Task: estimate the HSE06+D3(BJ) result for MoSTe [P-6m2, hexagonal].
Answer: calculated energy band gap 0.00 eV

Task: estimate the vdW-DF result for Pb3HgS4 [P4/mmm].
Answer: calculated energy band gap 0.00 eV

Task: estimate the TASK result for K2NaInBr4 [P2/m].
Answer: calculated energy band gap 4.68 eV

Q: What does PBEsol+SOC give for TiNbCo$_{6}$ [P4/mmm, tetragonal]?
A: The calculated energy band gap is 0.00 eV.

Task: estimate the DSH result for tetragonal PbTiO$_{3}$ (uniaxial strain ε = -1.2% along [100]).
Answer: calculated energy band gap 3.64 eV

Task: estimate the vdW-DF-C09 result for Hf2SnS3Se3 [P3m1] (+3% biaxial strain in the (0001) plane).
Answer: calculated energy band gap 0.30 eV

Task: estimate the PBEsol0+SOC result for CdB$_{2}$O$_{4}$ [Cccm, orthorhombic] (uniaxial strain ε = -1.6% along [100]).
Answer: calculated energy band gap 5.52 eV

Task: estimate the optPBE-vdW result for TaO [P4/nmm, tetragonal] (uniaxial strain ε = +1.2% along [001]).
Answer: calculated energy band gap 0.00 eV

Task: estimate the HISS result for ordered Pd$_{2}$Ge$_{0.5}$Si$_{0.5}$ [P4/mmm, tetragonal].
Answer: calculated energy band gap 0.00 eV

Q: What does vdW-DF-cx give for MgPbSe$_{2}$ [P-3m1, trigonal]?
A: The calculated energy band gap is 0.79 eV.

Task: estimate the HSEsol result for TiSn2SSe5 [P3m1].
Answer: calculated energy band gap 0.59 eV

Task: estimate the r2SCAN0 result for ordered Cd$_{0.2}$Hg$_{0.4}$Zn$_{0.4}$S [Imm2, orthorhombic] (at the lattice parameters of CdHg$_{2}$Zn$_{2}$Se$_{5}$).
Answer: calculated energy band gap 1.96 eV

Task: estimate the HISS result for Be4CdTe5 [I-4m2].
Answer: calculated energy band gap 2.73 eV

Task: estimate the HSE06+D3 result for Hf$_{2}$SnS$_{6}$ [P-3m1, trigonal] (under 1.5 GPa pressure).
Answer: calculated energy band gap 1.76 eV

Task: estimate the HSE06 hybrid DFT result for MgWSe4 [P2/c].
Answer: calculated energy band gap 0.00 eV

Task: estimate the HSE06 hybrid DFT result for MgYPd$_{2}$ [Fm-3m, cubic] (at the lattice parameters of MgYAu$_{2}$).
Answer: calculated energy band gap 0.00 eV

Q: What does HSE06 hybrid DFT give for Au$_{3}$Cu [Pm-3m, cubic] (ε$_{biax}$ = +2% in the (110) plane, all other strains zero)?
A: The calculated energy band gap is 0.00 eV.
Experiment gives unstrained Au3Cu (ordered L1_2, Pm-3m) a band gap of 0 eV (metallic, no gap).

Q: What does HSEsol+SOC give for In$_{4}$AlAsN$_{2}$Sb$_{2}$ [Cm, monoclinic]?
A: The calculated energy band gap is 0.00 eV.

Q: What does HSE06 hybrid DFT give for cadmoselite (CdSe)?
A: The calculated energy band gap is 1.53 eV.
In experiments on it, the band gap is 1.8 eV (295 K).

Q: What does vdW-DF-cx give for Pb2Bi2STe4 [R3m]?
A: The calculated energy band gap is 0.37 eV.

Q: What does HSE12s give for Al$_{3}$PSb$_{2}$ [I-4m2, tetragonal] (under 1.5 GPa pressure)?
A: The calculated energy band gap is 1.44 eV.

Q: What does HISS give for PbMgSnSe$_{3}$ [Imm2, orthorhombic]?
A: The calculated energy band gap is 0.85 eV.

Task: estimate the PBEsol+DMFT result for NbWB$_{2}$ [Amm2, orthorhombic].
Answer: calculated energy band gap 0.00 eV

Task: estimate the DD-r2SCANH result for InAl$_{5}$PAs$_{5}$ [Pmm2, orthorhombic] (under 2 GPa pressure).
Answer: calculated energy band gap 2.08 eV

Q: What does rMS-RPBEl give for RbKZnO$_{2}$ [I4mm, tetragonal]?
A: The calculated energy band gap is 2.40 eV.

Task: estimate the MN15 result for BeZn$_{3}$Te$_{4}$ [I-42m, tetragonal].
Answer: calculated energy band gap 3.66 eV

Task: estimate the HSE06 hybrid DFT result for V$_{2}$Zn$_{5}$Pt [C222, orthorhombic].
Answer: calculated energy band gap 0.00 eV

Q: What does DFT (PBEsol) give for AgTi₂ZrN [P4/mmm]?
A: The calculated energy band gap is 0.00 eV.

Task: estimate the DFT (PBEsol) result for Pb$_{3}$CdTe$_{4}$ [Pmmm, orthorhombic] (+1% isotropic strain within the (001) plane).
Answer: calculated energy band gap 0.00 eV

Q: What does HSE06 hybrid DFT give for BaFCl [P-6m2]?
A: The calculated energy band gap is 6.26 eV.

Q: What does B3LYP give for Ga$_{7}$P$_{3}$As$_{2}$Sb$_{2}$ [R3m, rhombohedral]?
A: The calculated energy band gap is 0.51 eV.

Task: estimate the DFT-LDA result for PbZn$_{3}$Se$_{2}$Te$_{2}$ [Amm2, orthorhombic] (at the lattice parameters of PbCd$_{3}$Se$_{2}$Te$_{2}$).
Answer: calculated energy band gap 0.61 eV